We ran r2SCAN and r2SCAN+rVV10 on C₂H₃ClCuN (space group Pnma) (remark: has imaginary modes) and found that its electronic permittivity is 3.17, its refractive index is 1.78, its birefringence is 0.310, its reflectance below the gap is 0.079, its electronic polarisability is 9.66 Å³ per formula unit and its highest polar longitudinal frequency is 3123 cm-1.
We ran HSE06 + spin-orbit coupling on conduction electrons in Ga₂BaSiS₆ (space group P1) and found that its highest power factor over relaxation time (with a coefficient of at least 100 microvolt per K, 300 K) is 3.2 ×10¹⁰ W/(m K² s) and its highest power factor over relaxation time (with a coefficient of at least 100 microvolt per K, 600 K) is 18 ×10¹⁰ W/(m K² s).
When hole-type charge carriers in cubic cesium tin bromide (space group Pm3̄m) is calculated with r2SCAN + spin-orbit coupling (remark: The undoped crystal's own electrons and holes change the coefficient by 10 μV/K or more up to 10¹⁸ per cm³ at 600 K and up to 10¹⁸ at 900 K, and the second set's often at heavier doping and lower temperature too. Those values hang on the gap, and on giving electrons and holes the same relaxation time. r2SCAN usually makes a gap too narrow. HSE06 gives these bands a gap of 0.34 eV), the Seebeck coefficient at 300 K (doping 1e+18 per cm³) is 111 μV/K and the Seebeck coefficient at 300 K (doping 1e+19 per cm³) is 44 μV/K.
When electrons in Rb2TiSi3O9 (space group P63/m) is calculated with r2SCAN + spin-orbit coupling (remark: The electrons are so heavy that they may hop rather than move in bands, which the calculation assumes), the Seebeck coefficient at 300 K (doping 1e+18 per cm³) is -815 μV/K, the Seebeck coefficient at 300 K (doping 1e+19 per cm³) is -616 μV/K, the Seebeck coefficient at 300 K (doping 1e+20 per cm³) is -418 μV/K and the Seebeck coefficient at 300 K (doping 1e+21 per cm³) is -221 μV/K.
We ran DFT-r2SCAN on Ni₉Ti₂Zr (space group R3̄m) and found that its mean linear thermal expansion (1000 K) is 10.9 ppm/K and its mean linear thermal expansion (1300 K) is 11.1 ppm/K.
We ran DFT-HSE06 on AlMnF₅ (space group C2/c) and found that its electronic permittivity is 2.04, its refractive index is 1.43, its birefringence is 0.010, its reflectance below the gap is 0.031 and its electronic polarisability is 5.16 Å³ per formula unit.
When Ti2Cu (space group I4/mmm) (at 600 K) is calculated with DFT-r2SCAN (remark: metallic, and in good metals electrons carry most of the heat; by r2SCAN, their part is 28 W/(m K) at 300 K; the lattice part leaves out scattering by electrons, so may be too high), the lattice thermal conductivity (a) is 4.0 W/(m K), the lattice thermal conductivity (b) is 4.0 W/(m K) and the lattice thermal conductivity (c) is 3.2 W/(m K).
We ran DFT-r2SCAN on Cd4Be3Si3O12Te (space group P-43n) and found that its elastic constant (C11) is 168 GPa, its elastic constant (C12) is 98.5 GPa and its elastic constant (C44) is 50.9 GPa.
We ran r2SCAN + spin-orbit coupling on holes in Ca3Ga5 (space group Cmcm) (remark: The undoped crystal's own electrons and holes change the coefficient by 10 μV/K or more up to 10²¹ per cm³ at 300 K, up to 10²¹ at 600 K and up to 10²¹ at 900 K, and the second set's often at heavier doping and lower temperature too. Those values hang on the overlap, and on giving electrons and holes the same relaxation time. r2SCAN can close a real gap. HSE06 gives these bands no gap) and found that its Seebeck coefficient at 900 K (doping 1e+18 per cm³) is 20 μV/K, its Seebeck coefficient at 900 K (doping 1e+19 per cm³) is 20 μV/K, its Seebeck coefficient at 900 K (doping 1e+20 per cm³) is 20 μV/K and its Seebeck coefficient at 900 K (doping 1e+21 per cm³) is 17 μV/K.
We ran r2SCAN + spin-orbit coupling on electrons in CrGa4 (space group Im-3m) (remark: The undoped crystal's own electrons and holes change the coefficient by 10 μV/K or more up to 10²⁰ per cm³ at 300 K, up to 10²⁰ at 600 K and up to 10²⁰ at 900 K, and the second set's often at heavier doping and lower temperature too. Those values, of which some even have their sign reversed, hang on the overlap, and on giving electrons and holes the same relaxation time. HSE06 gives these bands no gap) and found that its Seebeck coefficient at 300 K (doping 1e+18 per cm³) is 19 μV/K, its Seebeck coefficient at 300 K (doping 1e+19 per cm³) is 18 μV/K, its Seebeck coefficient at 300 K (doping 1e+20 per cm³) is 14 μV/K and its Seebeck coefficient at 300 K (doping 1e+21 per cm³) is -18 μV/K.
We ran r2SCAN+rVV10 on HoSI (space group Pmmn) and found that its rms displacement along one axis at 298 K (Ho) is 0.105 Å, its rms displacement along one axis at 298 K (S) is 0.107 Å and its rms displacement along one axis at 298 K (I) is 0.162 Å.
We ran DFT-r2SCAN on SrLaGa3O7 (space group Cmm2) and found that its mean on site force constant (Sr) is 101 N/m, its mean on site force constant (La) is 168 N/m, its mean on site force constant (Ga) is 395 N/m and its mean on site force constant (O) is 219 N/m.
When MnO2 (space group P42/m) (at 600 K) is calculated with r2SCAN+U, the lattice thermal conductivity (a) is 9.6 W/(m K), the lattice thermal conductivity (b) is 9.6 W/(m K) and the lattice thermal conductivity (c) is 37 W/(m K).
We ran DFT-r2SCAN on RuNdBa₂O₆ (space group C2/m) (at a temperature of 300 K) and found that its lattice thermal conductivity is 2.1 W/(m K), its isotopically pure lattice thermal conductivity is 2.1 W/(m K), its lattice thermal conductivity in 100 nm grains is 1.9 W/(m K), its lattice thermal diffusivity is 0.93 mm²/s, its isochoric heat capacity is 2.25 MJ/(m³ K) and its heat capacity weighted anharmonic linewidth percent of frequency is 3.4.
We ran HSE06 + spin-orbit coupling on holes in ThGeO4 (space group I41/a) and found that its Seebeck coefficient at 600 K (doping 1e+18 per cm³) is 826 μV/K, its Seebeck coefficient at 600 K (doping 1e+19 per cm³) is 627 μV/K, its Seebeck coefficient at 600 K (doping 1e+20 per cm³) is 429 μV/K and its Seebeck coefficient at 600 K (doping 1e+21 per cm³) is 235 μV/K.
We ran DFT-r2SCAN on Zn₄CdSe₅ (space group I4̄m2) (at a temperature of 300 K) and found that its lattice thermal conductivity (a) is 8.6 W/(m K), its lattice thermal conductivity (b) is 8.6 W/(m K) and its lattice thermal conductivity (c) is 5.3 W/(m K).